Computed values

crystal, system, theory, remark, result
C40 VSi₂(0001) / TaN(111) / C40 VSi₂(0001) trilayer whose rock-salt TaN spacer is 7 atomic planes thick and Ta-terminated, "listed from the bottom up, matched at 3:7:3 surface cells, strained by up to 3.1%, each crystal's close-packed rows turned from the last one's by 18° then 18°", RPBE, the same calculation in r2SCAN missed its lab check; an idealized interface, interfacial work of adhesion between the TaN and the underlying VSi₂ 4.17 J m⁻²
N-terminated B1 TaN(111) in contact with fcc copper (111), "listed from the bottom up, matched at 9:13 surface cells, strained by up to 1.2%, each crystal's close-packed rows turned from the last one's by 14°", DFT-r2SCAN, this method missed its lab check; an idealized interface; a layer is distorted or partly rebuilt; counted to the lower form of the bare face, work of adhesion Wad of the TaN (lower)/Cu (upper) interface 1.37 J m⁻²